Computed values

When Fe1 Ni1 Rh1 Ta1 (Pmmm) is calculated with r²SCAN, the atomic volume is 13.2 Å³ per atom.
We ran r²SCAN on Al1 Pd9 V2 (P4/mmm) and found that its atomic volume is 14.5 Å³ per atom.
We ran r²SCAN on N8 Na4 Nb3 Ta1 (R3̄m) and found that its atomic volume is 11.9 Å³ per atom.
When CoBr₂·6H₂O (C2/m) is calculated with r²SCAN+U+rVV10, the atomic volume is 10.1 Å³ per atom.